r²SCAN gives a hafnium dopant on an iridium site in α-Li2IrO3 in No. 12 (1/6 substitution) a cell parameter a of 5.238 Å, a b of 8.594 Å, a c of 5.184 Å, a mean distance between the dopant and its 6 nearest neighbours of 2.081 Å and a change in cell volume per atom of 2.221 %.
PBEsol predicts that a gallium dopant on a gold site (13-fold site) in Ni3Au4 in No. 139 (1/20 substitution) has a density of electronic states g(E) within roughly 0.4 eV on either side of the Fermi level of 1.133 states/eV per atom, a total magnetic moment per cell of 3.792 μ_B and a maximum local spin moment of 0.441 μ_B.